DFT results

formula & space group & case & lab value & method & calculated E$_{gap}$ [eV] \\
\hline
lanthanum yttrium oxide & P3m1, #156 & (11$\bar{2}$0) facet, film 7.6 angstroms in thickness & - & HSE06@PBE & 4.27 \\
ZrCl4 & P2/c & - & - & GW (G0W0@PBEsol) & 5.92 \\
CuO & P42/mmc & (101) surface, 7.6 Å film & - & DFT (r2SCAN) & 0.00 \\
LiF & Fm-3m & - & band gap 13.7 eV (single crystal, optical absorption) & HSE06@PBE & 11.04 \\